Computed values

[r²SCAN+U] Nd₂CuS₂O₁₄Te₂ (space group P1̄): bulk modulus B = 52 GPa
[r²SCANh] Ca16AuTi15O48 (space group P1): calculated Eg = 1.65 eV
[DFT-r2SCAN] MgCu₃LiSi₂S₇ (041) surface (space group Cc) (remark: may be polar): γ_surf = 0.49 J m⁻²
[DFT-r2SCAN] Zn₂Ba₈Li₆NF₂₃ (space group I4/mmm): enthalpy of formation = -3.51 eV per atom